DFT results

Al2 Mg1 O4 (I41/amd, #141) by HSE06 => lattice constant a 5.712 Å, lattice constant c 8.080 Å
As2 Ca2 Ra1 (P-3m1, #164) by HISS+SOC => theoretical smallest direct gap 2.440 eV
Bi2 O4 Sr1 (C2/m, #12), calcium replacing bismuth (CaBi) (site 2 of 2), 1 in every 8 substituted by r2SCAN+D3(BJ) => net spin moment of the cell 1 μB, largest spin moment on one atom 0.314 μB
S4 Sb1 V1 (C2/m, #12) by HSE06+D3(BJ) => theoretical band gap 0.00 eV
Ag3 Co5 (P2/m, #10) by PBEsol+DMFT => largest lasting moment of a d shell in the paramagnet 1.338 μB, largest instantaneous moment of a d shell 1.766 μB
WMo3S4Se4 (Pmm2), neutral Se vacancy (next to 2 Mo and 1 W), 24-atom cell, from the pure elements by rVV10 => formation energy 2.79 eV
ordered Mg0.4Zn0.6S0.8Se0.2(010) slab (Cm, #8), 5.9 Å thick layer by HSE06 => theoretical smallest direct gap 3.686 eV
ordered Ir3In0.5Al0.5 (P4/mmm, #123), neutral aluminum-on-iridium antisite defect (AlIr) (next to 4 Al and 8 Ir), 32-atom supercell by HISS => density of states within about 0.4 eV of the Fermi level 0.628 states/eV per atom